Task: estimate the DFT-r2SCAN result for indium thallium fluoride (InTlF6) [R-3, No. 148] (remark: doubtful).
Answer: hole mass (harmonic mean over directions) 2.192 m_e

Q: What does DFT-r2SCAN give for Cu4ZnCdSi2S4Se4 [P1, No. 1] (-0.5% uniaxial strain along [010])?
A: The hole mass (harmonic mean over directions) is 0.487 m_e, the energy relative to the unstrained cell is 0.163 meV/atom and the uniaxial stress, positive in tension is -0.429 GPa.

Task: estimate the rVV10 result for C22H25Br2NO2S2Pb [P-1, No. 2].
Answer: hole mass (harmonic mean over directions) 3.866 m_e, shear modulus (Hill average) 1.98 GPa, Young's modulus (Hill average) 5.57 GPa and Poisson's ratio (Hill average) 0.405

Q: What does TPSS give for RaAs2O6 [P-31m, No. 162] (remark: doubtful)?
A: The hole mass (harmonic mean over directions) is 2.167 m_e.

Q: What does v2-sregTM give for magnesium lanthanum zinc arsenide (Mg2LaZnAs3) [P6_3/mmc, No. 194]?
A: The hole mass (harmonic mean over directions) is 0.200 m_e.

Q: What does HLE16 give for Cs3Tl2GaO6 [C2/m] (+0.75% biaxial strain in the (010) plane) (remark: doubtful)?
A: The hole mass (harmonic mean over directions) is 2.981 m_e.

Q: What does TASK give for PAt3 [R-3, No. 148] (+1.5% biaxial strain in the (0001) plane)?
A: The hole mass (harmonic mean over directions) is 1.001 m_e.

Q: What does DFT-r2SCAN give for Ba2CdAs2 [Ibam] (on the lattice of Ba2MgAs2)?
A: The hole mass (harmonic mean over directions) is 0.514 m_e.

Q: What does rSCAN give for MgZnO2 [P3m1] (-3% uniaxial strain along [11-20]) (remark: doubtful)?
A: The hole mass (harmonic mean over directions) is 0.876 m_e.

Q: What does SCAN give for potassium silver oxide (KAgO2) [Pmmm, No. 47] (-3% biaxial strain in the (001) plane) (remark: doubtful)?
A: The hole mass (harmonic mean over directions) is 1.675 m_e.

Task: estimate the DFT-r2SCAN result for ScInO3 [P63/mmc] (remark: doubtful).
Answer: hole mass (harmonic mean over directions) 0.754 m_e

Task: estimate the DFT-r2SCAN result for Rb2KNF6 [Fm-3m, No. 225].
Answer: hole mass (harmonic mean over directions) 2.090 m_e